First-principles data

Crystal; System; Functional; Remark; Isotropic ⁶⁷Zn hyperfine coupling constant [MHz]; ⁶⁷Zn hyperfine principal value (smallest in magnitude) [MHz]; Intermediate-magnitude principal component of the zinc-67 hyperfine interaction [MHz]; Largest-magnitude principal value of the ⁶⁷Zn hyperfine tensor [MHz]
amorphous Ga-Zn-O with Ga:Zn = 1:1; "Zn atom (neighbours O at 1.93, 2.10 and 2.11 Å; H at 1.58 Å; nearest metal Ga at 2.84 Å; 1.58 Å from the defect) at an O vacancy holding one H (charge 0; as H on metal; the missing O was bonded to 1 Ga and 2 Zn; nearest metals Zn at 1.5 Å, Zn at 2.1 Å, Ga at 2.7 Å, Ga at 3.0 Å and Ga at 3.4 Å)"; HSE06 on r2SCAN geometries; "not checked against measurements; a learned potential made the glass; the isotropic part lacks core polarization; this form is never the stable one in HSE06"; 5.3; 5.1; 5.1; 5.7
amorphous In-Ga-Zn oxide (In:Ga:Zn = 1:1:2); "Zn atom (neighbours O at 1.95, 1.96, 2.00 and 2.14 Å; H at 1.67 Å; nearest metal Zn at 2.82 Å; 1.67 Å from the defect) at interstitial H (charge 0; as H on metal; nearest metals Zn at 1.7 Å, In at 2.2 Å, Zn at 2.4 Å, Zn at 2.6 Å and Zn at 3.2 Å)"; DFT (r2SCAN); "a learned potential made the glass; the structure isn't a minimum in HSE06; the isotropic part lacks core polarization; this form is never the stable one in HSE06"; -45.1; -28.3; -38.7; -68.4
amorphous InGaZnO4 (cooled at 270 K/ps); "Zn atom (neighbours O at 1.88, 1.90 and 1.92 Å; nearest metal Ga at 2.80 Å; 2.3 Å from the defect) at an O vacancy (charge +1; the missing O was bonded to 1 In and 3 Zn; nearest metals In at 1.6 Å, Zn at 1.9 Å, Zn at 2.3 Å, Zn at 2.4 Å and Ga at 3.6 Å)"; DFT (r2SCAN); "not checked against measurements; a learned potential made the glass; the isotropic part lacks core polarization; this form is never the stable one in HSE06"; -10.3; -7.5; -10.7; -12.7
amorphous In-Zn-O with In:Zn = 5:1; "Zn atom (neighbours O at 1.90, 2.00, 2.07 and 2.07 Å; nearest metal In at 2.87 Å; 2.81 Å from the defect) at interstitial H (charge 0; as H on metal; nearest metals Zn at 1.9 Å, Zn at 2.8 Å, Zn at 3.0 Å, In at 3.0 Å and In at 3.1 Å)"; LAK on r2SCAN geometries; "a learned potential made the glass; the isotropic part lacks core polarization; this form is never the stable one in HSE06"; -7.1; -6.9; -7.2; -7.3
amorphous In-Zn oxide (In:Zn = 1:2); "Zn atom (neighbours O at 1.90, 1.96 and 1.99 Å; nearest metal Zn at 2.79 Å; 1.69 Å from the defect) at an O vacancy (charge +1; the missing O was bonded to 1 In and 3 Zn; nearest metals Zn at 1.7 Å, In at 1.8 Å, Zn at 2.2 Å, Zn at 2.7 Å and In at 3.2 Å)"; HSE06 on r2SCAN geometries; "not checked against measurements; a learned potential made the glass; it may ionize in a larger cell; the isotropic part lacks core polarization; this form is never the stable one in HSE06"; 205; 195; 198; 222
amorphous In-Zn-O with In:Zn = 1:5; "Zn atom (neighbours O at 1.94, 1.96, 1.96 and 2.14 Å; nearest metal Zn at 2.82 Å; 1.97 Å from the defect) at an O vacancy (charge +1; the missing O was bonded to 2 In and 2 Zn; nearest metals Zn at 2.0 Å, In at 2.3 Å, Zn at 2.5 Å, In at 2.9 Å and Zn at 3.3 Å)"; LAK on r2SCAN geometries; "not checked against measurements; a learned potential made the glass; it may ionize in a larger cell; the isotropic part lacks core polarization; this form is never the stable one in HSE06"; 49.0; 44.9; 47.1; 55.1
amorphous oxide with a metal composition of In:Ga:Zn = 3:1:2; "Zn atom (neighbours O at 1.85, 1.88 and 1.93 Å; nearest metal Ga at 2.78 Å; 2.17 Å from the defect) at an O vacancy (charge +1; the missing O was bonded to 1 In and 2 Zn; nearest metals In at 2.0 Å, Zn at 2.1 Å, Zn at 2.2 Å, In at 3.3 Å and Ga at 3.5 Å)"; HSE06 on r2SCAN geometries; "not checked against measurements; a learned potential made the glass; the isotropic part lacks core polarization; this form is never the stable one in HSE06"; 13.6; 9.8; 11.5; 19.6
amorphous Ga-Zn-O with Ga:Zn = 5:1; "Zn atom (neighbours O at 1.90, 1.96, 1.98 and 2.06 Å; nearest metal Zn at 3.00 Å; 2.45 Å from the defect) at an O vacancy holding two H (charge +1; as unbonded H and H on metal; the missing O was bonded to 3 Ga; nearest metals Ga at 1.7 Å, Ga at 2.1 Å, Ga at 2.5 Å, Ga at 3.0 Å and Ga at 3.4 Å)"; LAK on r2SCAN geometries; "a learned potential made the glass; the isotropic part lacks core polarization; this form is never the stable one in HSE06"; -14.9; -13.7; -15.1; -15.9
amorphous oxide with a metal composition of In:Ga:Zn = 5:1:6; "Zn atom (neighbours O at 1.96, 1.99, 2.08 and 2.17 Å; H at 1.68 Å; nearest metal In at 2.96 Å; 1.68 Å from the defect) at interstitial H (charge 0; as H on metal; nearest metals Zn at 1.7 Å, Zn at 2.0 Å, Zn at 2.5 Å, In at 2.6 Å and Zn at 3.0 Å)"; HSE06 on r2SCAN geometries; "a learned potential made the glass; the structure isn't a minimum in HSE06; the isotropic part lacks core polarization; this form is never the stable one in HSE06"; -46.0; -27.1; -52.4; -58.6
amorphous In-Ga-Zn oxide (In:Ga:Zn = 1:4:1); "Zn atom (neighbours O at 1.89, 1.89, 2.15 and 2.32 Å; nearest metal Ga at 2.79 Å; 4.29 Å from the defect) at an O vacancy (charge +1; the missing O was bonded to 1 In and 2 Ga; nearest metals Ga at 1.7 Å, Ga at 2.2 Å, In at 2.5 Å, Ga at 3.1 Å and Ga at 3.4 Å)"; DFT (r2SCAN); "not checked against measurements; a learned potential made the glass; the isotropic part lacks core polarization; this form is never the stable one in HSE06"; 15.8; 15.1; 15.8; 16.5
amorphous oxide with a metal composition of In:Ga:Zn = 2:1:3; "Zn atom (neighbours O at 1.93, 1.94, 2.11 and 2.17 Å; H at 2.05 Å; nearest metal Zn at 2.87 Å; 2.05 Å from the defect) at interstitial H (charge 0; as H on metal; nearest metals Zn at 1.7 Å, Zn at 1.8 Å, Zn at 2.1 Å, Zn at 3.5 Å and Ga at 3.5 Å)"; LAK on r2SCAN geometries; "a learned potential made the glass; the structure isn't a minimum in HSE06; the isotropic part lacks core polarization; this form is never the stable one in HSE06"; -10.2; -5.0; -12.1; -13.4
amorphous Ga-Zn oxide (Ga:Zn = 1:5); "Zn atom (neighbours O at 1.94, 1.96, 1.99 and 2.11 Å; nearest metal Zn at 2.89 Å; 3.43 Å from the defect) at interstitial H (charge 0; as H on metal; nearest metals Zn at 1.7 Å, Zn at 1.7 Å, Ga at 2.9 Å, Zn at 3.0 Å and Zn at 3.1 Å)"; LAK on r2SCAN geometries; "a learned potential made the glass; the structure isn't a minimum in HSE06; the isotropic part lacks core polarization; this form is never the stable one in HSE06"; -10.2; -8.9; -9.6; -12.0
amorphous oxide with a metal composition of In:Ga:Zn = 1:3:6; "Zn atom (neighbours O at 1.91, 2.04 and 2.08 Å; nearest metal Zn at 2.58 Å; 2.01 Å from the defect) with the most spin in its sphere at an O vacancy holding one H (charge 0; as H on metal; the missing O was bonded to 4 Zn; nearest metals Zn at 2.0 Å, Zn at 2.0 Å, Zn at 2.0 Å, Zn at 2.2 Å and Zn at 3.2 Å)"; DFT (r2SCAN); "not checked against measurements; a learned potential made the glass; it may ionize in a larger cell; the isotropic part lacks core polarization; this form is never the stable one in HSE06"; 418; 406; 408; 440
amorphous In-Zn oxide (In:Zn = 1:3); "Zn atom (neighbours O at 1.94, 2.00 and 2.00 Å; nearest metal Zn at 2.84 Å; 1.94 Å from the defect) with the most spin in its sphere at an O vacancy (charge +1; the missing O was bonded to 1 In and 3 Zn; nearest metals Zn at 1.9 Å, Zn at 2.0 Å, Zn at 2.1 Å, In at 2.2 Å and Zn at 3.1 Å)"; HSE06 on r2SCAN geometries; "not checked against measurements; a learned potential made the glass; it may ionize in a larger cell; the isotropic part lacks core polarization; this form is never the stable one in HSE06"; 271; 261; 262; 290
amorphous In-Ga-Zn oxide (In:Ga:Zn = 1:1:4); "Zn atom (neighbours O at 1.92, 1.95 and 1.96 Å; nearest metal Ga at 2.70 Å; 1.92 Å from the defect) at an O vacancy (charge +1; the missing O was bonded to 1 In and 2 Zn; nearest metals Zn at 1.8 Å, In at 1.9 Å, Zn at 1.9 Å, Zn at 2.9 Å and In at 3.0 Å)"; DFT (r2SCAN); "not checked against measurements; a learned potential made the glass; the isotropic part lacks core polarization; this form is never the stable one in HSE06"; 38.0; 29.5; 33.5; 51.1
amorphous oxide with a metal composition of In:Ga:Zn = 2:1:2; "Zn atom (neighbours O at 1.97, 1.97, 1.98 and 2.03 Å; nearest metal Ga at 2.91 Å; 4.94 Å from the defect) at an O vacancy (charge +1; the missing O was bonded to 1 In, 1 Ga and 1 Zn; nearest metals Ga at 1.8 Å, Zn at 1.9 Å, In at 2.4 Å, Zn at 3.3 Å and Zn at 3.4 Å)"; LAK on r2SCAN geometries; "not checked against measurements; a learned potential made the glass; the isotropic part lacks core polarization; this form is never the stable one in HSE06"; 16.0; 14.8; 15.3; 17.9
amorphous oxide with a metal composition of In:Ga:Zn = 1:3:2; "Zn atom (neighbours O at 2.00, 2.06, 2.13 and 2.17 Å; H at 1.85 Å; nearest metal Ga at 3.01 Å; 1.85 Å from the defect) at interstitial H (charge 0; as H on metal; nearest metals Zn at 1.9 Å, Zn at 2.5 Å, Ga at 2.5 Å, Zn at 2.7 Å and Ga at 3.0 Å)"; HSE06 on r2SCAN geometries; "a learned potential made the glass; the structure isn't a minimum in HSE06; the isotropic part lacks core polarization; this form is never the stable one in HSE06"; -12.1; 3.9; -18.0; -22.3
amorphous Ga-Zn-O with Ga:Zn = 2:1; "Zn atom (neighbours O at 2.07, 2.07, 2.09, 2.11 and 2.22 Å; nearest metal Zn at 2.95 Å; 4.59 Å from the defect) at an O vacancy (charge +1; the missing O was bonded to 3 Ga; nearest metals Ga at 1.9 Å, Ga at 2.1 Å, Ga at 2.4 Å, Ga at 2.8 Å and Zn at 3.1 Å)"; DFT (r2SCAN); "not checked against measurements; a learned potential made the glass; the isotropic part lacks core polarization; this form is never the stable one in HSE06"; 16.8; 16.1; 16.3; 18.0
amorphous oxide with a metal composition of In:Ga:Zn = 2:1:1; "Zn atom (neighbours O at 1.92, 1.94 and 2.04 Å; nearest metal Ga at 2.62 Å; 4.61 Å from the defect) at an O vacancy holding one H (charge 0; as H on metal; the missing O was bonded to 3 In and 1 Ga; nearest metals In at 1.8 Å, In at 2.4 Å, Ga at 2.5 Å, In at 3.5 Å and In at 3.6 Å)"; LAK on r2SCAN geometries; "not checked against measurements; a learned potential made the glass; the isotropic part lacks core polarization; this form is never the stable one in HSE06"; 262; 247; 251; 289
amorphous Ga-Zn-O with Ga:Zn = 1:2; "Zn atom (neighbours O at 1.92, 1.93 and 1.93 Å; nearest metal Zn at 2.91 Å; 2.05 Å from the defect) at an O vacancy (charge +1; the missing O was bonded to 4 Zn; nearest metals Zn at 1.8 Å, Zn at 2.0 Å, Zn at 2.1 Å, Ga at 2.9 Å and Zn at 3.0 Å)"; HSE06 on r2SCAN geometries; "not checked against measurements; a learned potential made the glass; the isotropic part lacks core polarization; this form is never the stable one in HSE06"; 56.6; 52.8; 53.4; 63.6
amorphous In-Ga-Zn oxide (In:Ga:Zn = 4:2:3); "Zn atom (neighbours O at 1.87, 1.93 and 1.96 Å; nearest metal Zn at 2.85 Å; 2.19 Å from the defect) at an O vacancy (charge +1; the missing O was bonded to 1 In, 1 Ga and 2 Zn; nearest metals Ga at 1.9 Å, Zn at 2.2 Å, Zn at 2.2 Å, In at 2.9 Å and Ga at 3.2 Å)"; HSE06 on r2SCAN geometries; "not checked against measurements; a learned potential made the glass; the isotropic part lacks core polarization; this form is never the stable one in HSE06"; 18.0; 12.0; 15.3; 26.7
amorphous oxide with a metal composition of In:Ga:Zn = 4:1:1; "Zn atom (neighbours O at 1.92, 1.93, 1.97 and 2.13 Å; nearest metal Zn at 3.09 Å; 2.26 Å from the defect) at interstitial H (charge 0; as H on metal; nearest metals Zn at 1.8 Å, Zn at 2.3 Å, Zn at 2.3 Å, Ga at 2.3 Å and Ga at 2.5 Å)"; LAK on r2SCAN geometries; "a learned potential made the glass; the structure isn't a minimum in HSE06; the isotropic part lacks core polarization; this form is never the stable one in HSE06"; -13.4; -12.1; -13.7; -14.3